DFT results

[r2SCAN meta-GGA] ZrVN2 [Pmma]: ΔHf = -1.42 eV per atom
[HSE06 hybrid DFT] tetragonal Mg2Sc2Ag3Zn [P-4m2, no. 115]: ΔHf = -0.27 eV per atom
[r2SCAN meta-GGA] cubic MgZn2Ir [Fm-3m, no. 225]: ΔHf = -0.30 eV per atom
[MS2] cubic NiAuIn [F-43m, no. 216]: ΔHf = -0.02 eV per atom
[DFT (PBEsol)] B19 VPt [Pmma, no. 51]: ΔHf = -0.58 eV per atom
[SevenNet-0 (machine-learned potential)] fergusonite lanthanum orthoniobate (remark: doubtful): ΔHf = -3.14 eV per atom
[DFT (PBEsol)] rhombohedral CdHgZn2S4 [R3m, no. 160]: ΔHf = -0.59 eV per atom
[DFT (PBEsol)] tetragonal CsSrAs [P4/nmm, no. 129]: ΔHf = -0.82 eV per atom
[DFT (PBEsol)] monoclinic GaIn3As2BiSb [Cm, no. 8]: ΔHf = -0.09 eV per atom
[r2SCAN meta-GGA] Ga3AlSbP3 [Pm]: ΔHf = -0.44 eV per atom
[HSE06 hybrid DFT] 2H-YCuO2: ΔHf = -2.59 eV per atom
[DFT-LDA] YScIn2N4 [P2/m]: ΔHf = -1.29 eV per atom